DFT results

r2SCAN gives the C_i defect in Hf5CN4 [R-3m] a change of the cell's net moment with one C atom added of 0.00 μB. r2SCAN gives the C_i defect in ScSi3 [Cmcm] a change of the cell's net moment with one C atom added of 0.00 μB.